DFT results

Within r²SCAN, Sc8Ga2Bi (space group C2/m) is found to have a ⟨q$_{Bader}$⟩(Sc) of 0.85 e, a ⟨q$_{Bader}$⟩(Ga) of -2.40 e and a ⟨q$_{Bader}$⟩(Bi) of -1.97 e. orthorhombic Rb$_2$Mg$_3$GeP$_4$ (space group C222) was studied in r2SCAN+rVV10, where its ⟨q$_{Bader}$⟩(Rb) equals 0.80 e, its ⟨q$_{Bader}$⟩(Mg) equals 1.61 e, its ⟨q$_{Bader}$⟩(Ge) equals 0.57 e and its ⟨q$_{Bader}$⟩(P) equals -1.75 e. triclinic CsMgCo$_2$Br$_8$ (space group P$\bar{1}$) was studied in r2SCAN+U+rVV10, where its ⟨q$_{Bader}$⟩(Cs) equals 0.86 e, its ⟨q$_{Bader}$⟩(Mg) equals 1.72 e, its ⟨q$_{Bader}$⟩(Co) equals 1.11 e and its ⟨q$_{Bader}$⟩(Br) equals -0.60 e. tetragonal SrNiAgGe (space group P4/nmm) was studied in r²SCAN, where its ⟨q$_{Bader}$⟩(Sr) equals 1.36 e, its ⟨q$_{Bader}$⟩(Ni) equals -0.28 e, its ⟨q$_{Bader}$⟩(Ag) equals -0.46 e and its ⟨q$_{Bader}$⟩(Ge) equals -0.62 e. cubic NaMgCoH$_6$ (space group F$\bar{4}$3m) was studied in r²SCAN, where its ⟨q$_{Bader}$⟩(Na) equals 0.84 e, its ⟨q$_{Bader}$⟩(Mg) equals 1.72 e, its ⟨q$_{Bader}$⟩(Co) equals 0.20 e and its ⟨q$_{Bader}$⟩(H) equals -0.46 e. Within r²SCAN, rhombohedral Li$_8$CeO$_6$ (space group R$\bar{3}$) is found to have a ⟨q$_{Bader}$⟩(Li) of 0.88 e, a ⟨q$_{Bader}$⟩(Ce) of 2.25 e and a ⟨q$_{Bader}$⟩(O) of -1.55 e. C24H32N2O4 (space group P-1) was studied in r2SCAN+rVV10, where its ⟨q$_{Bader}$⟩(C) equals 0.25 e, its ⟨q$_{Bader}$⟩(H) equals 0.04 e, its ⟨q$_{Bader}$⟩(O) equals -1.17 e and its ⟨q$_{Bader}$⟩(N) equals -1.25 e. orthorhombic In$_5$GaSn$_2$ (space group Pbam) was studied in r²SCAN, where its ⟨q$_{Bader}$⟩(In) equals 0.06 e, its ⟨q$_{Bader}$⟩(Ga) equals -0.13 e and its ⟨q$_{Bader}$⟩(Sn) equals -0.09 e. CH3ClN4O4 (space group P21/c) was studied in r2SCAN+rVV10, where its ⟨q$_{Bader}$⟩(C) equals 1.20 e, its ⟨q$_{Bader}$⟩(H) equals 0.47 e, its ⟨q$_{Bader}$⟩(N) equals -0.43 e, its ⟨q$_{Bader}$⟩(Cl) equals 3.32 e and its ⟨q$_{Bader}$⟩(O) equals -1.05 e. Within r²SCAN, tetragonal Hf$_2$RuB$_2$ (space group P4/mbm) is found to have a ⟨q$_{Bader}$⟩(Hf) of 1.72 e, a ⟨q$_{Bader}$⟩(Ru) of -0.87 e and a ⟨q$_{Bader}$⟩(B) of -1.28 e. trigonal HfNbN (space group P3m1) was studied in r²SCAN, where its ⟨q$_{Bader}$⟩(Hf) equals 1.44 e, its ⟨q$_{Bader}$⟩(Nb) equals 0.42 e and its ⟨q$_{Bader}$⟩(N) equals -1.85 e. Within r²SCAN, orthorhombic Ca$_2$Cu$_2$O$_5$ (space group Pna2$_1$) is found to have a ⟨q$_{Bader}$⟩(Ca) of 1.59 e, a ⟨q$_{Bader}$⟩(Cu) of 1.26 e and a ⟨q$_{Bader}$⟩(O) of -1.14 e. Within r²SCAN, tetragonal Ba$_2$HfO$_2$S$_2$ (space group I4/mmm) is found to have a ⟨q$_{Bader}$⟩(Ba) of 1.49 e, a ⟨q$_{Bader}$⟩(Hf) of 2.53 e, a ⟨q$_{Bader}$⟩(O) of -1.41 e and a ⟨q$_{Bader}$⟩(S) of -1.35 e. Within r2SCAN+rVV10, Hg2GePo4 (space group I-4) is found to have a ⟨q$_{Bader}$⟩(Hg) of 0.00 e, a ⟨q$_{Bader}$⟩(Ge) of 0.19 e and a ⟨q$_{Bader}$⟩(Po) of -0.05 e. Within r²SCAN, orthorhombic TeO$_3$ (space group Pnma) is found to have a ⟨q$_{Bader}$⟩(Te) of 3.58 e and a ⟨q$_{Bader}$⟩(O) of -1.19 e. Within r²SCAN, monoclinic YPt$_2$In (space group P2$_1$/m) is found to have a ⟨q$_{Bader}$⟩(Y) of 1.82 e, a ⟨q$_{Bader}$⟩(Pt) of -1.24 e and a ⟨q$_{Bader}$⟩(In) of 0.66 e. Within r2SCAN+rVV10, monoclinic Ca$_2$In$_4$Bi$_3$ (space group C2/m) is found to have a ⟨q$_{Bader}$⟩(Ca) of 1.35 e, a ⟨q$_{Bader}$⟩(In) of -0.14 e and a ⟨q$_{Bader}$⟩(Bi) of -0.71 e. Within r²SCAN, Mn2Co4GaGe (space group R-3m) is found to have a ⟨q$_{Bader}$⟩(Mn) of 0.56 e, a ⟨q$_{Bader}$⟩(Co) of -0.32 e, a ⟨q$_{Bader}$⟩(Ga) of 0.22 e and a ⟨q$_{Bader}$⟩(Ge) of -0.07 e. orthorhombic La$_2$CrSbO$_7$ (space group Imma) was studied in r2SCAN+U, where its ⟨q$_{Bader}$⟩(La) equals 2.16 e, its ⟨q$_{Bader}$⟩(Cr) equals 1.91 e, its ⟨q$_{Bader}$⟩(Sb) equals 3.04 e and its ⟨q$_{Bader}$⟩(O) equals -1.32 e. Within r²SCAN, monoclinic Y$_6$Ge$_2$As$_3$Se (space group C2/m) is found to have a ⟨q$_{Bader}$⟩(Y) of 1.78 e, a ⟨q$_{Bader}$⟩(Ge) of -1.86 e, a ⟨q$_{Bader}$⟩(As) of -1.82 e and a ⟨q$_{Bader}$⟩(Se) of -1.47 e. HfZn2In (space group P4/mmm) was studied in r²SCAN, where its ⟨q$_{Bader}$⟩(Hf) equals 1.29 e, its ⟨q$_{Bader}$⟩(Zn) equals -0.44 e and its ⟨q$_{Bader}$⟩(In) equals -0.41 e. Within r2SCAN+rVV10, Pt(NH3)2Cl2 (space group P4/mnc) is found to have a ⟨q$_{Bader}$⟩(Pt) of 0.66 e, a ⟨q$_{Bader}$⟩(N) of -1.06 e, a ⟨q$_{Bader}$⟩(H) of 0.43 e and a ⟨q$_{Bader}$⟩(Cl) of -0.57 e. Within r²SCAN, orthorhombic Cs$_3$IO$_5$ (space group Cmcm) is found to have a ⟨q$_{Bader}$⟩(Cs) of 0.88 e, a ⟨q$_{Bader}$⟩(I) of 3.40 e and a ⟨q$_{Bader}$⟩(O) of -1.21 e. triclinic KSn(SO$_4$)F (space group P$\bar{1}$) was studied in r²SCAN, where its ⟨q$_{Bader}$⟩(K) equals 0.90 e, its ⟨q$_{Bader}$⟩(Sn) equals 1.57 e, its ⟨q$_{Bader}$⟩(S) equals 4.06 e, its ⟨q$_{Bader}$⟩(O) equals -1.43 e and its ⟨q$_{Bader}$⟩(F) equals -0.80 e. Within r²SCAN, orthorhombic CaLaPdZn (space group Amm2) is found to have a ⟨q$_{Bader}$⟩(Ca) of 1.32 e, a ⟨q$_{Bader}$⟩(La) of 1.28 e, a ⟨q$_{Bader}$⟩(Pd) of -1.60 e and a ⟨q$_{Bader}$⟩(Zn) of -1.00 e. Within r2SCAN+rVV10, monoclinic KTe$_6$ (space group C2/c) is found to have a ⟨q$_{Bader}$⟩(K) of 0.81 e and a ⟨q$_{Bader}$⟩(Te) of -0.13 e. C10H16BrCuN4S2 (space group C2/c) was studied in r2SCAN+rVV10, where its ⟨q$_{Bader}$⟩(N) equals -1.32 e, its ⟨q$_{Bader}$⟩(H) equals 0.09 e, its ⟨q$_{Bader}$⟩(Cu) equals 0.46 e, its ⟨q$_{Bader}$⟩(C) equals 0.43 e, its ⟨q$_{Bader}$⟩(S) equals -0.13 e and its ⟨q$_{Bader}$⟩(Br) equals -0.68 e. hexagonal CaZnSi (space group P6$_3$/mmc) was studied in r²SCAN, where its ⟨q$_{Bader}$⟩(Ca) equals 1.42 e, its ⟨q$_{Bader}$⟩(Zn) equals -0.32 e and its ⟨q$_{Bader}$⟩(Si) equals -1.10 e. Within r²SCAN, triclinic MgGaSn (space group P$\bar{1}$) is found to have a ⟨q$_{Bader}$⟩(Mg) of 1.53 e, a ⟨q$_{Bader}$⟩(Ga) of -0.90 e and a ⟨q$_{Bader}$⟩(Sn) of -0.63 e. Within r2SCAN+rVV10, Cs2O2 (space group Immm) is found to have a ⟨q$_{Bader}$⟩(Cs) of 0.80 e and a ⟨q$_{Bader}$⟩(O) of -0.80 e. Within r2SCAN+U, trigonal CoPtNpO$_6$ (space group P$\bar{3}$1c) is found to have a ⟨q$_{Bader}$⟩(Co) of 1.51 e, a ⟨q$_{Bader}$⟩(Pt) of 1.59 e, a ⟨q$_{Bader}$⟩(Np) of 2.78 e and a ⟨q$_{Bader}$⟩(O) of -0.98 e. Within r2SCAN+rVV10, monoclinic OsSe$_2$Br$_{12}$ (space group C2/m) is found to have a ⟨q$_{Bader}$⟩(Os) of 1.13 e, a ⟨q$_{Bader}$⟩(Se) of 0.84 e and a ⟨q$_{Bader}$⟩(Br) of -0.23 e.